Simulation summary

At the PBEsol level, cubic MgNi<sub>4</sub>Ti [F-43m] (same cell size and shape as MgZrNi<sub>4</sub>) shows a density of electronic states g(E) within roughly 0.2 eV on either side of the Fermi level of 0.779 states/eV per atom, a shear modulus (VRH average) of 68.67 GPa, a modulus of elasticity (Hill average) of 175.9 GPa, a C<sub>11</sub> of 202.2 GPa, a C<sub>12</sub> of 99.84 GPa and a C<sub>44</sub> of 83.60 GPa.